Calculated properties

Q: What does LDA give for Ga<sub>2</sub>Sc<sub>5</sub>N<sub>7</sub> (C2/m, no. 12)?
A: The directional harmonic mean hole mass ⟨1/m<sub>h</sub>*⟩⁻¹ is 0.428 m_0.

Task: estimate the r2SCAN+D3(BJ) result for Al<sub>2</sub>Si<sub>2</sub>P<sub>3</sub>Br<sub>3</sub> (P31m, no. 157).
Answer: directional harmonic mean hole mass ⟨1/m<sub>h</sub>*⟩⁻¹ 1.357 m_0